{"compound": "Cu2O (red copper oxide)", "space_group": "No. 224", "system": "at 8 GPa", "method": "HSE06", "computed direct band gap [eV]": 2.140, "measured": "Cu2O (Pn-3m) at ambient pressure: band gap = 2.1 eV (298 K)"}
{"compound": "Pt3 Se4 Te2", "space_group": "No. 156", "method": "LDA", "computed Eg [eV]": 0.0}
{"compound": "As2 P1 Y1", "space_group": "No. 6", "method": "r2SCAN", "atomic volume [Å³/atom]": 21}
{"compound": "Ge3 Ti2 Zn1", "space_group": "No. 38", "system": "+1% biaxial strain in the (100) plane", "method": "r2SCAN", "density of states within about 0.2 eV of the Fermi energy [states/eV per atom]": 0.474, "strain energy Es [meV atom⁻¹]": 1.974, "average in-plane normal stress (+ tensile, − compressive) [GPa]": 1.934}
{"compound": "ordered Mg0.25Cd0.75Se", "space_group": "No. 215", "method": "PBEsol", "maximum zone-centre phonon frequency ω_max of the modelled cell [cm⁻¹]": 274.6}
{"compound": "Co2 La1 Lu1 Si2", "space_group": "No. 74", "method": "HSE06", "atomic volume [Å³/atom]": 19}
{"compound": "Cs1 F6 Fe1", "space_group": "No. 166", "method": "PBEsol", "remark": "doubtful", "hole effective mass (harmonic mean over directions) [m_e]": 5.453}
{"compound": "CoPdSi", "space_group": "P4/nmm", "method": "r2SCAN", "atomic volume [Å³/atom]": 13}
{"compound": "Lu5 O9 Y1", "space_group": "No. 156", "method": "AM05", "computed Eg [eV]": 3.9}
{"compound": "Al4 Pt2 Ru1", "space_group": "No. 166", "system": "-2% uniaxial strain along [0001]", "method": "PBEsol", "remark": "without LO-TO splitting", "highest-frequency Γ mode without LO–TO splitting [cm⁻¹]": 382}
{"compound": "Pt7 Sn1", "space_group": "No. 225", "method": "PBEsol", "computed Eg [eV]": 0.0}
{"compound": "Cd2 O8 Zr3", "space_group": "No. 12", "system": "-1.6% uniaxial strain along [001]", "method": "r2SCAN", "lowest optical phonon frequency at Γ (imaginary shown as negative) [cm⁻¹]": 89.22, "average electronic part of the relative permittivity": 4.153, "polarization-averaged long-wavelength refractive index": 2.038}